{"compound": "Rh3CuZn4", "space_group": "I4/mmm, no. 139", "method": "RPBE", "DFT-RPBE adsorption energy E_ads of H [eV]": -0.33, "DFT-RPBE CH3 adsorption energy [eV]": 1.03, "DFT-RPBE adsorption energy of atomic hydrogen minus that of CH3 [eV]": -1.36}
{"compound": "Hf2ZrNi4Si4", "space_group": "Immm, no. 71", "system": "interstitial P atom (P_i)", "method": "DFT-PBEsol", "single-atom phosphorus binding energy in the host [eV]": -1.74, "ΔV_rel(P_i) [Å3]": 17.6, "change in the cell's net magnetic moment due to a single phosphorus interstitial [μ_B]": 0.00}
{"compound": "Ba2CuO3", "space_group": "Immm, no. 71", "method": "r²SCAN+U", "bulk elastic modulus [GPa]": 91}
{"compound": "Co2Al", "space_group": "P-3m1, no. 164", "method": "DFT-r2SCAN", "total magnetic moment per atom [μB per atom]": 1.0}
{"compound": "Pd48SiP15", "space_group": "Cm, no. 8", "method": "DFT-r2SCAN", "total magnetic moment per atom [μB per atom]": 0.0}
{"compound": "Ca6N2Te3", "space_group": "R-3c", "method": "r²SCAN+rVV10", "bulk elastic modulus [GPa]": 52}
{"compound": "Ag2MgSiTe4", "space_group": "I-42m, no. 121", "method": "DFT-HSE06", "calculated direct gap E_g^dir [eV]": 1.39, "calculated SOC-corrected band gap [eV]": 1.17}
{"compound": "orthorhombic platinum silicide(101) surface", "method": "r²SCAN+rVV10", "vacuum work function [eV]": 5.1, "experimental value": "PtSi (Pnma): work function = 4.97 eV"}
{"compound": "Cd3In2Te6", "space_group": "R3", "method": "r²SCAN+rVV10", "shear modulus of elasticity [GPa]": 13, "Young's modulus (Y) [GPa]": 34}
{"compound": "WMo2O8", "space_group": "Cmmm, no. 65", "method": "r²SCAN+rVV10", "calculated E_g [eV]": 0.0}
{"compound": "Ca6TiO8", "space_group": "Fm-3m, no. 225", "method": "r²SCANh", "total magnetic moment per atom [μB per atom]": 0.0}
{"compound": "Sn15ReTe16", "space_group": "R3m, no. 160", "method": "r²SCAN+rVV10", "density [g/cc]": 6.71, "formation energy with respect to competing phases [meV/atom]": 108, "crystal binding energy relative to isolated atoms [eV atom⁻¹]": 3.29, "density of states at the Fermi energy [per eV per atom]": 0.04}
{"compound": "Sr2AuN", "space_group": "Cmcm, no. 63", "method": "DFT-r2SCAN", "total magnetic moment per atom [μB per atom]": 0.0}
{"compound": "MnMo17N36(010) surface", "space_group": "Cm, no. 8", "method": "DFT-r2SCAN", "vacuum work function [eV]": 3.5}
{"compound": "Cu2SiSe3", "space_group": "Imm2, no. 44", "method": "r²SCAN+rVV10", "density [g/cc]": 5.31, "formation energy with respect to competing phases [meV/atom]": 25, "crystal binding energy relative to isolated atoms [eV atom⁻¹]": 3.87, "density of states at the Fermi energy [per eV per atom]": 0.05, "experimental value": "Cu2SiSe3 (β, monoclinic, Cc): density = 5.237 g/cm³ (X-ray density)"}
{"compound": "LuNiGa2", "space_group": "Cmcm, no. 63", "method": "DFT-r2SCAN", "volume per atom [Å³/atom]": 16}
{"compound": "Ba2Ti6O13", "space_group": "C2/m, no. 12", "method": "r²SCAN+U", "calculated direct gap E_g^dir [eV]": 0.86}
{"compound": "La3AgSn3", "space_group": "C2/m", "method": "DFT-r2SCAN", "bulk elastic modulus [GPa]": 60}
{"compound": "CALYO(100) surface", "space_group": "I4mm, no. 107", "method": "DFT-r2SCAN", "VBM depth below vacuum [eV]": 5.0}
{"compound": "K2SiN2", "space_group": "Ibam, no. 72", "method": "DFT-HSE06", "calculated direct gap E_g^dir [eV]": 3.52}
{"compound": "K3IrO4", "space_group": "I4/mmm, no. 139", "method": "DFT-r2SCAN", "formation energy [eV atom⁻¹]": -1.4}
{"compound": "Na3Zn2SbO6", "space_group": "C2/m, no. 12", "method": "DFT-r2SCAN", "total magnetic moment per atom [μB per atom]": 0.0}
{"compound": "MnGaAl3", "space_group": "Imma, no. 74", "method": "DFT-r2SCAN", "bulk elastic modulus [GPa]": 84}
{"compound": "zinc-blende magnesium selenide", "system": "start: r²SCAN", "method": "G0W0 from r²SCAN", "min. E_g^dir (G0W0, r2SCAN start) [eV]": 4.64, "E_g,dir − E_g (G0W0 on r2SCAN) [eV]": 0.00, "experimental value": "band gap = 4.0 eV (zincblende)"}